DFT results

Formula  Symmetry  System  Method  Remark  Result
elemental bismuth-IV  Cmce, No. 64  -  DFT-PBE  -  maximum distance from Bi to its first-shell neighbors 3.796 Å
BiO10TaV2  Pm, No. 6  pressurized to 2 GPa  DFT-PBE  -  maximum distance from Bi to its first-shell neighbors 2.307 Å; volume strain εV -1.716 %
demicheleite-(Br) (bismuth thiobromide)  -  (010)-plane biaxial strain: -2%  PBE+D3(BJ)  -  maximum distance from Bi to its first-shell neighbors 3.053 Å
Au2Bi4LaY  P4mm, No. 99  +2% axial strain in the [100] direction  DFT-PBEsol  doubtful  maximum distance from Bi to its first-shell neighbors 3.871 Å
BNT (NaBiTi2O6)  C2/m, No. 12  (100)-plane biaxial strain: +2%  DFT (r2SCAN)  -  maximum distance from Bi to its first-shell neighbors 2.381 Å; strain perpendicular to the (100) plane -1.677 %
Bi4ClO4P  C2/m, No. 12  (001)-plane biaxial strain: -1%  DFT-PBE  -  maximum distance from Bi to its first-shell neighbors 2.445 Å; strain perpendicular to the (001) plane 0.652 %
Ba2Bi2O5  P2_1/c, No. 14  (001)-plane biaxial strain: +1.2%  DFT (r2SCAN)  -  maximum distance from Bi to its first-shell neighbors 2.434 Å; strain perpendicular to the (001) plane -1.097 %
Bi2Sb2Se3Te3  Cm  -3% biaxial strain in the (001) plane  PBE+D3(BJ)  -  maximum distance from Bi to its first-shell neighbors 3.172 Å; strain perpendicular to the (001) plane 2.998 %
Bi4Nb3Ta  Pmm2, No. 25  -  DFT-PBE  -  maximum distance from Bi to its first-shell neighbors 2.898 Å
Bi5Ga6Sb  Cm, No. 8  -4.5% axial strain in the [010] direction  DFT-PBEsol  -  maximum distance from Bi to its first-shell neighbors 2.744 Å; average transverse strain 1.309 %
Bi2Na2O3S  Imm2, No. 44  -  DFT-PBE  -  maximum distance from Bi to its first-shell neighbors 2.414 Å